| crystal | space group | system | functional | result |
|---|---|---|---|---|
| HgZn4Te5 | R3m | -1.5% strain applied along the [1-100] axis | MACE-MPA-0 (machine-learned potential) | minimum optical phonon frequency ω_min at the Γ point (imaginary modes negative) 22.19 cm^-1 |
| Ga2AsSb | P3m1 | -1.2% uniaxial strain along [11-20] | r²SCAN | minimum optical phonon frequency ω_min at the Γ point (imaginary modes negative) 39.88 cm^-1 |
| CaCN2 | P63/mmc | - | r²SCAN | minimum optical phonon frequency ω_min at the Γ point (imaginary modes negative) 35.13 cm^-1 |
| MnFe2 | Cmcm | -1.2% equibiaxial strain in (100) | PET-OMat-S (machine-learned potential) | minimum optical phonon frequency ω_min at the Γ point (imaginary modes negative) 162.7 cm^-1 |
| NiInSn | I4/mmm | - | HSE06 | minimum optical phonon frequency ω_min at the Γ point (imaginary modes negative) 65.37 cm^-1 |
| CdHg3Te4 | P-4m2 | - | r²SCAN | minimum optical phonon frequency ω_min at the Γ point (imaginary modes negative) 17.13 cm^-1 |
| CaRu2P2 | I4/mmm | - | r²SCAN | minimum optical phonon frequency ω_min at the Γ point (imaginary modes negative) 159.7 cm^-1 |
| MgIr2Sn2 | P-3m1 | - | HSE06 | minimum optical phonon frequency ω_min at the Γ point (imaginary modes negative) 82.24 cm^-1 |
| Pb3SnS4 | C2/m | (001) plane strained biaxially by +1.5%, remaining dimensions unchanged | SevenNet-l3i5 (machine-learned potential) | minimum optical phonon frequency ω_min at the Γ point (imaginary modes negative) -64.61 cm^-1 |
| LuCuGe | P63/mmc | - | HSE06 | minimum optical phonon frequency ω_min at the Γ point (imaginary modes negative) -75.66 cm^-1 |
| SnGe2Te6 | C2/c | - | PBEsol | minimum optical phonon frequency ω_min at the Γ point (imaginary modes negative) 22.10 cm^-1 |
| InAl3Sb4 | P3m1 | - | rev-vdW-DF2 | minimum optical phonon frequency ω_min at the Γ point (imaginary modes negative) 35.73 cm^-1 |
| Cu6Zn2N | P4/mmm | - | SevenNet-0 (machine-learned potential) | minimum optical phonon frequency ω_min at the Γ point (imaginary modes negative) 39.52 cm^-1 |
| SrCaO2 | R-3m | -3% equibiaxial strain in (11-20) | r²SCAN | minimum optical phonon frequency ω_min at the Γ point (imaginary modes negative) 148.6 cm^-1; direction-averaged lattice contribution to the thermal conductivity at 300 K 11.53 W/(m·K); lattice thermal conductivity perpendicular to the c axis at 300 K 11.72 W/(m·K); κL along the c axis at 300 K 11.14 W/(m·K); orientation-averaged phonon thermal conductivity at 300 K for isotopically pure material 11.64 W/(m·K) |
| Ta2Nb2CN | P3m1 | -1% biaxial strain in the (0001) plane | PET-MAD-S 1.6 (machine-learned potential) | minimum optical phonon frequency ω_min at the Γ point (imaginary modes negative) 48.82 cm^-1 |
| La2Ga2AlAs5 | I-4m2 | - | PBEsol | minimum optical phonon frequency ω_min at the Γ point (imaginary modes negative) -37.96 cm^-1 |